Calculated properties

When Mn substituting for Ti in Ti2Co3Ni in R-3m (1 in 8) is calculated with r²SCAN, the DOS spin polarization near EF is -26.86 %, the total magnetization of the cell is 16.53 Bohr magnetons and the maximum atom-resolved spin moment is 3.835 Bohr magnetons.

When MnCo2 in Cmcm, #63 is calculated with PBEsol, the lowest zone-center optical phonon frequency (negative if imaginary) is 155.4 cm-1.

When a neutral copper-site vacancy (V_Cu) in Rb2CuF5 in P4/mmm, #123 (32-atom host supercell, chemical potentials taken from the elemental phases) is calculated with optPBE-vdW (remark: doubtful: it includes the strain energy of another functional's geometry), the formation energy E_f is 6.4 eV.

We ran r²SCAN on neutral interstitial boron (B_i) in CaY6Se8 in Fm-3m, #225 (calculated in a cell of 60 atoms) (remark: doubtful) and found that its electronic density of states near the Fermi level (within about 0.4 eV) is 0.327 states/eV per atom.

We ran LDA on LaGa3Al(100) surface in I4mm, #107 (6.7 Å thick) (remark: doubtful) and found that its electronic density of states near the Fermi level (within about 0.2 eV) is 0.459 states/eV per atom.

When bismuth-site selenium (Se_Bi) in Sr2ZnNBi in P2_1/m, #11 (1 of 6 replaced) is calculated with PBEsol (remark: doubtful: it relaxed to a cell whose proportions differ from the given one's by over 8%), the total magnetization of the cell is 0.074 Bohr magnetons and the maximum atom-resolved spin moment is 0.001 Bohr magnetons.

We ran vdW-DF on ordered MgS0.2Se0.8 in Immm, #71 (remark: doubtful) and found that its average electron effective mass is 0.30 m_e.

We ran TM on MnNiSn(11-20) surface in P6_3/mmc, #194 (8.6 Å thick) and found that its magnetic moment per atom is 1.4 μ_B/atom.

When Al6As5N in P31m, #157 is calculated with PBE0, the median energy of optical transitions is 5.947 eV.

When a neutral indium interstitial (In_i) in In3Ga3As2Sb4 in P3m1, #156 (calculated in a cell of 36 atoms) is calculated with r²SCAN, the maximum host-atom displacement is 0.239 Å.

We ran AM05 on tellurium-site selenium (Se_Te) in Th3P4-type La3Te4 (1 of 16 replaced) (remark: doubtful: it includes the strain energy of another functional's geometry) and found that its energy of substitution is -0.6 eV.

We ran EAM (force field) on the (001) surface of Cu2Al in Cmcm (4.2 Å film) and found that its surface energy γ is 1.2 J m⁻².